Simulation summary

[r²SCAN+U] BaCu₃V₂O₈(OH)₂ in P1̄: n(O 2p) per atom summed over filled states = 5.0, O 2p-band center vs. VBM (occupied states) = -2.87 eV, n(H 1s) per atom summed over filled states = 0.3, H 1s-band center vs. VBM (occupied states) = -7.24 eV